r2SCAN + spin-orbit coupling predicts that electrons in LiSbO3 in Pnna has a Seebeck coefficient at 300 K (doping 1e+18 per cm³) of -387 μV/K, a Seebeck coefficient at 300 K (doping 1e+19 per cm³) of -198 μV/K and a Seebeck coefficient at 300 K (doping 1e+20 per cm³) of -62 μV/K.